## P6/mmm YCu5(0001) on P-3m1 Mg3Sb2(10-11)
r2SCAN+rVV10 with HSE06 band edges results
remark: this method failed a lab check: a barrier's change between two metals on one substrate
electron barrier: 0.0555 eV
hole barrier: 0.462 eV

## cubic BaSnO3(110) deposited on orthorhombic BiInO3(010), fit 2
r2SCAN+rVV10 results
work of separation: 2.52 J/m²
shortest distance across: 2.09 Å
interface dipole: 0.0390 eV